Computed values

Li2MgHf2N4 (R-3m) by HSE06 hybrid DFT → computed Eg^dir 3.57 eV, computed band gap in the presence of spin-orbit coupling 2.51 eV
NaGeSi2As3 (P63/m) by r²SCAN+rVV10 → computed band gap 1.24 eV
Na2WO4 (Cmcm) by r2SCAN meta-GGA → crystallographic density Dx 4.65 g/cc, cohesive energy (E_coh) 5.36 eV per atom
CsKBa5Nb8O26 (P4/mmm) by r2SCAN meta-GGA → computed band gap 1.50 eV